Calculated properties

CaLa2Zn4Si4 in Immm / r²SCAN / Vzz(Ca) -1.41 ×10²¹ V/m² / quadrupole asymmetry parameter for calcium 0.03 / Ca quadrupolar coupling constant CQ (absolute value) 1.39 MHz / highest zero-field quadrupole resonance frequency of the Ca nuclei 0.298 MHz / Vzz(La) -3.33 ×10²¹ V/m² / quadrupole asymmetry parameter for lanthanum 1
Ta6TlCs2Cl18 in R-3, No. 148 / r2SCAN+rVV10 / Vzz(Cs) 5.89 ×10²¹ V/m² / quadrupole asymmetry parameter for cesium 0.00 / Cs quadrupolar coupling constant CQ (absolute value) 0.488 MHz / highest zero-field quadrupole resonance frequency of the Cs nuclei 0.105 MHz / Vzz(Tl) -1.31 ×10²¹ V/m² / quadrupole asymmetry parameter for thallium 0.00